Calculated properties

| compound | symmetry | method | result |
|---|---|---|---|
| Pd4S | P-421c | r²SCAN | cell volume per atom 14.9 Å^3/atom |
| orthorhombic Co4HfZrSi4 | Cmmm, no. 65 | GGA-PBE | longest center-to-vertex distance in the Zr coordination polyhedron 3.056 angstrom |